unpassivated silicon (100) in the p(2×2) tilted-dimer structure, surface Si atom (bonded to 3 Si, and to Cl of the adsorbate; 0.3 Å below the adsorbate-free surface's top heavy atom; one of 2 alike) beside reacted Cl2 (split into 2 × Cl (on Si)), surface coverage 0.85 nm⁻² | PBEsol ΔSCF on r2SCAN+rVV10 geometries (remark: other products may be lower) | Si 2p3/2 binding energy (referenced to the vacuum level of the adsorbate-free surface, calibrated to one measured line) 105.05 eV | Si 2p3/2 relative binding energy (substrate line set to zero) 0.71 eV